Calculated properties

crystal & space group & theory & interband ε2 (3 eV) & interband ε2 (5 eV) \\
\hline
Mg$_{4}$Cu$_{2}$Ga$_{3}$ & C2/m, No. 12 & DFT (r2SCAN) & 14 & 3.4 \\